Formula; Symmetry; Case; Method; Remark; Result
α-cristobalite SiO2 (101) with silanol number α_OH = 4.9 nm⁻² (single silanols); -; "F atom (in F4H3N2W; bonded to W) of the adsorbed product of the step O-WF5* + N2H4 → O-WF4(NHNH2)* + HF (earlier: WF6 binds at O-H and loses F as HF), θ = 0.61 nm⁻²"; r2SCAN on r2SCAN+rVV10 geometries; "the product may have lower forms; less sure, as electrons probably drifted into a level that the hole pulls down"; "F Bader charge (core-hole state, incl. hole charge) 0.05 e; number of electrons gained by the adsorbate on core-hole formation from Bader analysis, which overestimates the charge transfer 0.22"
zinc-blende GaAs; F-43m; interstitial N, net spin 1 μB at charge 0 and 0 μB at charge -1; r2SCAN meta-GGA; such barriers missed their lab check, and real ones can be far lower; "classical barrier for electron capture at charge state 0 (configuration-coordinate diagram) 0.03 eV; E_b (Marcus), electron capture, q = 0 0.01 eV; non-radiative hole-capture barrier by Marcus theory, starting from charge state -1 0.07 eV"
amorphous phase of In-Ga-Zn-O with 1:1:2 cation stoichiometry; -; "O atom (bonded to 1 In, 1 Ga and 2 Zn; to 1 Ga and 2 Zn without the defect; 1.99 Å from the defect) at an O vacancy (charge +2; the missing O was bonded to 2 In and 2 Zn; nearest metals Zn at 1.8 Å, In at 2.3 Å, In at 2.3 Å, Zn at 2.8 Å and Ga at 3.3 Å)"; LAK on r2SCAN geometries; "such values missed their lab check; a learned potential made the glass"; ¹⁷O quadrupolar coupling constant C_Q -3.82 MHz
titanium disilicide (TiSi2); Fddd; Re substitutional on Ti (Re(Ti)), rich limits from the elemental reference phases or the onset of spontaneous vacancy formation, neglecting secondary compound phases; optB86b-vdW on r2SCAN geometries; not checked against measurements; "Re impurity formation energy in the Ti-rich limit, referenced to bulk Re 0.55 eV; Re impurity formation energy in the Si-rich limit, referenced to bulk Re -1.11 eV"
wurtzite AlN; P63mc; Be on Al's site next to Zn on Al's site, charge +1, spin 3/2, about Cs symmetry, nucleus: N with 3 Al at 1.90 to 1.93 Å and 1 Zn at 2.11 Å, 5.29 Å from the atom with the most spin; HSE06 hybrid DFT; "a lower, rearranged state exists; a state with opposed spins is lower; the ground state is unsure"; "isotropic hyperfine parameter A_iso of ¹⁴N 4.79 MHz; dipolar hyperfine coupling T of ¹⁴N (A∥ = A_iso + 2T) 8.76 MHz; ¹⁴N nuclear quadrupole coupling constant 5.15 MHz; η 0.06; Voronoi spin population of the atom 0.557 electrons; net s-electron spin within the atom's projector augmented-wave sphere 0.012 electrons"
O substituted for the threefold N of a dangling bond backed by two Si and one Ga, near the interface of Si3N4 with the polar faces of Al0.25Ga0.75N; -; 1.4 Å into amorphous Si3N4 from interface 1 (metal-polar Al0.25Ga0.75N(0001)/Si3N4); HISS; "one site in one model; the defect moves or rebonds away from this site; its depth differs with its charge; the same calculation in HSE06 missed its lab check"; E(0/-2) − E_V, with E_V of Al0.25Ga0.75N 4.37 eV
H elimination from adsorbed cyclo[CH2CH2CH2CH2CHCH] to cyclo[CH2CH2CH2CHCHCH]* and H* on the hexagonal MoSi2(10-11) surface terminated by Si; -; -; rev-vdW-DF2; this method missed its lab check; "forward activation barrier from the adsorbed reactant 1.47 eV; apparent activation energy relative to the gas-phase reactant 0.07 eV"
amorphous phase of In-Ga-Zn-O with 1:2:1 cation stoichiometry; -; "O atom (bonded to 1 In, 2 Ga and 1 Zn; 3.00 Å from the defect) at an O vacancy holding one H (charge -1; as H on metal; the missing O was bonded to 2 Ga and 1 Zn; nearest metals Ga at 1.4 Å, Ga at 2.1 Å, Zn at 2.6 Å, Ga at 2.9 Å and Ga at 3.1 Å)"; LAK on r2SCAN geometries; "such values missed their lab check; a learned potential made the glass; it may ionize in a larger cell; metals trap two of the electrons, and in HSE06 such forms are almost never as stable as charge +1"; ¹⁷O quadrupolar coupling constant C_Q 2.15 MHz
gaseous MeSO3H; -; name: methanesulfonic acid; binary-encounter-Bethe (BEB) theory on G0W0 levels//ωB97X-D3(BJ); this method missed its lab check; peak total electron-impact ionisation cross-section 10.4 Å²
3C-silicon carbide; -; vanadium substitutional on Si, net magnetization 1 μB (q = 0), 2 μB (q = -1); r2SCAN meta-GGA; "one charge would lose its carrier to a band; such values missed their lab check"; PL band width W(0 K) for hole capture by the -1 state 0.39 eV
otherwise clean Si0.75Ge0.25(001)-2×1; -; band of the Si-Cl stretch of Cl bonded to Si (one mode per cell) at the reacting site before the step Cl* + H* → HCl(g) (at the two atoms of one dimer (Si-Cl and Si-H)), slab model with a cell area of 2.4 nm²; DFT (PBEsol); not checked against measurements; infrared intensity per cell for polarization perpendicular to the surface 22 km/mol
Rh(111)-supported Ti2 cluster; -; best structure from the search, no reaction with the substrate; r2SCAN+rVV10; "this method missed its lab check; rests on an intact structure that is metastable against reacting with the surface; the slab's magnetism may be an artefact"; "average adatom–adatom binding energy per atom of the cluster, isolated-adatom reference (positive = attractive) -0.14 eV; E_detach (one atom to an isolated adatom) -0.28 eV; excess energy per atom relative to the bulk metal -1.18 eV; E_b = (E_slab + n E_atom − E_cluster/slab)/n 6.06 eV"
Zn2SnO4 (P4122) with Ce on 3.12% of the Zn sites (7.7×10²⁰ cm⁻³); -; periodic array of neutral dopants, site beside 4 O, at the undoped r2SCAN lattice, no spin-orbit coupling; r2SCAN meta-GGA; "the same calculation in HSE06 missed its lab check; the relaxation didn't fully converge"; calculated ΔE_g on doping (host-like band edges) 0.072 eV
layered hexagonal phase of AlN containing magnesium at 8.33% and silicon at 8.33% of the cation sites, constrained to stay flat; -; epitaxially strained to the (0001) plane of the wurtzite phase at -3% biaxial strain, single Al40Mg4Si4N48 SQS; DFT (PBEsol); not checked against measurements; "unit-cell parameter a 3.025 Å; c-axis lattice parameter 4.645 Å"
wz-ZnO:Li,Y with 8.33% Li and 8.33% Y as percentages of all cation sites; -; cell relaxed to zero stress, single Zn40Li4Y4O48 SQS, all units switched together via the layered hexagonal phase; DFT-LDA; not checked against measurements; "polarization reversal barrier 72.5 meV per formula unit; energy of the switched state relative to the initial state, with the dopant sites unchanged -4.5 meV per formula unit; switched charge density along c divided by two (P_s) 77.2 μC cm⁻²"
protolytic cleavage of a ligand from HfCl4 by HN(CH3)2 yielding Hf(N(CH3)2)Cl3 and HCl in the gas phase; -; -; r2SCAN-D4//ωB97X-D3(BJ); "the same calculation in ωB97M-V missed its lab check on activation energies; the saddle lies below the separated products"; activation enthalpy at 298 K relative to the separated reactants on the singlet surface 52.3 kJ/mol